Computed values

Q: What does optB88-vdW//rev-vdW-DF2 give for NH2 adsorbed on Ir(211) precovered with 9.1 NH per nm² (1.09 nm² cell) (remark: the same calculation in rev-vdW-DF2 missed its lab check on clean surfaces; the layer rearranges into a higher form than its reference, and a lower one may exist)?
A: The formation energy (against NH3(g) and H2(g)) is -0.15 eV and the change in adsorption energy from the clean surface (positive if weaker) is 1.14 eV.

Task: estimate the r2SCAN meta-GGA result for F at the Rh(111)/β-Si3N4(0001) coincidence interface (one solute atom per 1.56 nm², with Si3N4 strained 2% and 2% to fit a 25:3 surface-cell match at 30° rotation) (remark: this method missed its lab check; an idealized interface, with no sites tried inside the Si3N4; the host has moments that may be an artifact; may not be fully relaxed).
Answer: Rice-Wang change in the work of separation per solute atom (negative if embrittling) (solute on the Rh fracture surface) -0.47 eV and change in the work of separation per area (solute on the Rh fracture surface) -0.05 J/m²